Calculated properties

O2 on the mono-H-terminated diamond(100)-(2×1) surface, one H per dimer atom, molecular adsorption, coverage 0.99 nm⁻² / HSE06-D3//r²SCAN+rVV10 (remark: not checked against measurements) / adsorption energy (negative if bound) -0.08 eV